DFT results

| Formula | Space group | Theory | Remark | Result |
|---|---|---|---|---|
| rock-salt HfC | - | r2SCAN, intrinsic part, bands filled at 300 K | - | spin Hall conductivity in r2SCAN with the spin along its own flow 0 ħ/e S/cm; spin Hall conductivity in r2SCAN -450 ħ/e S/cm |
| YAl2Ge2 | P-3m1 | r2SCAN, intrinsic part, bands filled at 300 K | - | spin Hall conductivity in r2SCAN with the spin along its own flow 7 ħ/e S/cm; spin Hall conductivity in r2SCAN -6 ħ/e S/cm |
| monoclinic Hf2Bi | C2/m | r2SCAN, intrinsic part, bands filled at 300 K | - | spin Hall conductivity in r2SCAN with the spin along its own flow 307 ħ/e S/cm; spin Hall conductivity in r2SCAN -382 ħ/e S/cm |
| tetragonal LiThRh2 | P4/mmm | r2SCAN, intrinsic part, bands filled at 300 K | - | spin Hall conductivity in r2SCAN with the spin along its own flow 17 ħ/e S/cm; spin Hall conductivity in r2SCAN 206 ħ/e S/cm |
| Hf2MoSi2 | P4/mbm | r2SCAN, intrinsic part, bands filled at 300 K | - | spin Hall conductivity in r2SCAN with the spin along its own flow 132 ħ/e S/cm; spin Hall conductivity in r2SCAN -616 ħ/e S/cm |
| SbTeSe3 | P-1 | r2SCAN, intrinsic part, bands filled at 300 K | - | spin Hall conductivity in r2SCAN with the spin along its own flow 4 ħ/e S/cm; spin Hall conductivity in r2SCAN 1 ħ/e S/cm |
| monoclinic Hf6C5O | C2/m | r2SCAN, intrinsic part, bands filled at 300 K | - | spin Hall conductivity in r2SCAN with the spin along its own flow 44 ħ/e S/cm; spin Hall conductivity in r2SCAN -122 ħ/e S/cm |
| tetragonal ZrSnTe | P4/nmm | r2SCAN, intrinsic part, bands filled at 300 K | - | spin Hall conductivity in r2SCAN with the spin along its own flow 134 ħ/e S/cm; spin Hall conductivity in r2SCAN -77 ħ/e S/cm |
| cubic LiThCu4 | F-43m | r2SCAN, intrinsic part, bands filled at 300 K | - | spin Hall conductivity in r2SCAN with the spin along its own flow 0 ħ/e S/cm; spin Hall conductivity in r2SCAN 273 ħ/e S/cm |
| Zr3O | R-3c | r2SCAN, intrinsic part, bands filled at 300 K | two meshes differ by 10 | spin Hall conductivity in r2SCAN with the spin along its own flow 6 ħ/e S/cm |
| hexagonal LaHg3 | P63/mmc | r2SCAN, intrinsic part, bands filled at 300 K | - | spin Hall conductivity in r2SCAN with the spin along its own flow 2 ħ/e S/cm; spin Hall conductivity in r2SCAN 697 ħ/e S/cm |
| MgHf3N | Cmcm | r2SCAN, intrinsic part, bands filled at 300 K | - | spin Hall conductivity in r2SCAN with the spin along its own flow 130 ħ/e S/cm; spin Hall conductivity in r2SCAN -204 ħ/e S/cm |
| orthorhombic Ta3SiC | Cmcm | r2SCAN, intrinsic part, bands filled at 300 K | - | spin Hall conductivity in r2SCAN with the spin along its own flow 39 ħ/e S/cm; spin Hall conductivity in r2SCAN -479 ħ/e S/cm |
| rock-salt YSb | Fm-3m | r2SCAN, intrinsic part, bands filled at 300 K | - | spin Hall conductivity in r2SCAN with the spin along its own flow 0 ħ/e S/cm; spin Hall conductivity in r2SCAN 63 ħ/e S/cm |
| orthorhombic WRh5 | Cmmm | r2SCAN, intrinsic part, bands filled at 300 K | - | spin Hall conductivity in r2SCAN with the spin along its own flow 167 ħ/e S/cm; spin Hall conductivity in r2SCAN 470 ħ/e S/cm |
| orthorhombic Cs3Bi4 | Immm | r2SCAN, intrinsic part, bands filled at 300 K | - | spin Hall conductivity in r2SCAN with the spin along its own flow 97 ħ/e S/cm; spin Hall conductivity in r2SCAN 171 ħ/e S/cm |
| Na2Zn3Al | R-3m | r2SCAN, intrinsic part, bands filled at 300 K | two meshes differ by 21 | spin Hall conductivity in r2SCAN with the spin along its own flow 19 ħ/e S/cm |
| Ca3Zn8Al3 | Immm | r2SCAN, intrinsic part, bands filled at 300 K | - | spin Hall conductivity in r2SCAN with the spin along its own flow 84 ħ/e S/cm; spin Hall conductivity in r2SCAN 61 ħ/e S/cm |
| monoclinic Zr2CuSi2 | C2/m | r2SCAN, intrinsic part, bands filled at 300 K | - | spin Hall conductivity in r2SCAN with the spin along its own flow 82 ħ/e S/cm; spin Hall conductivity in r2SCAN -117 ħ/e S/cm |
| tetragonal Y5MgTe4 | I4/m | r2SCAN, intrinsic part, bands filled at 300 K | - | spin Hall conductivity in r2SCAN with the spin along its own flow 30 ħ/e S/cm; spin Hall conductivity in r2SCAN -113 ħ/e S/cm |
| hexagonal Ta5Si3N | P63/mcm | r2SCAN, intrinsic part, bands filled at 300 K | - | spin Hall conductivity in r2SCAN with the spin along its own flow 18 ħ/e S/cm; spin Hall conductivity in r2SCAN -396 ħ/e S/cm |
| hexagonal ordered Y5Ge1.5Si1.5 | P-62m | r2SCAN, intrinsic part, bands filled at 300 K | - | spin Hall conductivity in r2SCAN with the spin along its own flow 25 ħ/e S/cm; spin Hall conductivity in r2SCAN -93 ħ/e S/cm |
| monoclinic Bi4As3Se | Pm | r2SCAN, intrinsic part, bands filled at 300 K | - | spin Hall conductivity in r2SCAN with the spin along its own flow 148 ħ/e S/cm; spin Hall conductivity in r2SCAN 286 ħ/e S/cm |
| rhombohedral Ag3Au2Sn | R32 | r2SCAN, intrinsic part, bands filled at 300 K | two meshes differ by 19 | spin Hall conductivity in r2SCAN with the spin along its own flow 29 ħ/e S/cm |
| tetragonal Ca2In5Bi | P4/mmm | r2SCAN, intrinsic part, bands filled at 300 K | two meshes differ by 12 | spin Hall conductivity in r2SCAN with the spin along its own flow 12 ħ/e S/cm |
| tetragonal NbPd6In | P4/mmm | r2SCAN, intrinsic part, bands filled at 300 K | two meshes differ by 17 | spin Hall conductivity in r2SCAN with the spin along its own flow 2 ħ/e S/cm |
| monoclinic Hf2CuSi2 | C2/m | r2SCAN, intrinsic part, bands filled at 300 K | - | spin Hall conductivity in r2SCAN with the spin along its own flow 220 ħ/e S/cm; spin Hall conductivity in r2SCAN -351 ħ/e S/cm |
| PdTlPb | Fmmm | r2SCAN, intrinsic part, bands filled at 300 K | - | spin Hall conductivity in r2SCAN with the spin along its own flow 86 ħ/e S/cm; spin Hall conductivity in r2SCAN 481 ħ/e S/cm |
| tetragonal Y5SnTe4 | I4/m | r2SCAN, intrinsic part, bands filled at 300 K | - | spin Hall conductivity in r2SCAN with the spin along its own flow 7 ħ/e S/cm; spin Hall conductivity in r2SCAN -65 ħ/e S/cm |
| orthorhombic Sc4SbS2 | Cmcm | r2SCAN, intrinsic part, bands filled at 300 K | - | spin Hall conductivity in r2SCAN with the spin along its own flow 24 ħ/e S/cm; spin Hall conductivity in r2SCAN -54 ħ/e S/cm |
| CaBi2 | C2/m | r2SCAN, intrinsic part, bands filled at 300 K | - | spin Hall conductivity in r2SCAN with the spin along its own flow 219 ħ/e S/cm; spin Hall conductivity in r2SCAN 345 ħ/e S/cm |
| tetragonal La2O | P4/mmm | r2SCAN, intrinsic part, bands filled at 300 K | - | spin Hall conductivity in r2SCAN with the spin along its own flow 36 ħ/e S/cm; spin Hall conductivity in r2SCAN 8 ħ/e S/cm |